compound  space group  theory  mean electron mass [electron masses]
Cd3ZnO4  Pmn21  r²SCAN  0.09